Q: What does r2SCAN+D3(BJ) give for Ti2Ga3B (Imm2) (remark: doubtful: the cell and its end members may not have kept one structure)?
A: The formation energy referenced to the P6/mmm phases of TiB₂ and TiGa₂ is 307.2 meV per atom.